compound, functional, oxygen coverage [ML]
O/Ru(0001) after exposure to 300 L of O2 at 600 K, kinetic Monte Carlo on PET-MAD (a learned potential), 0.85
chemisorbed O on 1 ML Pt/Ru(0001) after dosing 3 L of O2 at 350 K, kinetic Monte Carlo on r2SCAN, 0.00